First-principles data

Calculations on the W_{Co} defect in AlCoMn2 (space group F-43m) (doped with 25% tungsten) with BEEF-vdW (remark: doubtful: the moment doesn't fit the electron count, so bands are partly filled on this k-mesh) yield a calculated highest occupied to lowest unoccupied eigenvalue gap of 0.000 eV.